CuAu-I ordered As₂GaIn, Sn-H pair (Sn_{In}–Hᵢ), In and Ga in alternate (001) planes (the real alloy is mostly random), charge 0, Cs symmetry; RPBE at r2SCAN's lattice; bond length H-Sn (at the defect, 64-site cell, one k-point): 1.833 Å
La₂Hf₂O₇ in the amorphous state, reaction Hf-O + H2 → Hf-H + H-O of one molecule with one Hf-O bond, at one 1.98 Å bond picked for a low transition state, with the attacked Hf bonded to 6 O, and the leaving O to 1 Hf and 2 La at angles of 106° and 128° to the bond, at the transition state; r2SCAN+rVV10 (remark: a learned potential made the glass; other bonds change too; the attacked bond doesn't fully break); distance from the attacked Hf to the leaving O: 2.12 Å; distance from the attacked Hf to the molecule's attacking H: 2.83 Å; distance from the molecule's attacking H to the transferred H: 1.20 Å; distance from the leaving O to the transferred H: 1.05 Å